| Formula | Case | Method | Remark | In 1s binding energy shift in the initial-state approximation, relative to the In mean in the pristine film [eV] | In 1s binding energy shift in the initial-state approximation, relative to the same atom without the defect [eV] |
|---|---|---|---|---|---|
| amorphous InGaZnO4 of low density (5.53 g/cm³) | In atom (bonded to 6 O; 2.64 Å from the defect) at interstitial H (charge +1; as a hydroxyl; nearest metals Zn at 2.5 Å, In at 2.6 Å, In at 2.6 Å, In at 2.7 Å and Ga at 2.9 Å) | r2SCAN | not checked against measurements; a learned potential made the glass; without the cell's charged background, about 0.2 eV higher per unit of positive charge; with the core hole its sign may differ | 0.44 | 0.42 |